Formula  Space group  Method  Net moment [μB per atom]
UMo2B6  Immm  DFT-r2SCAN  0.00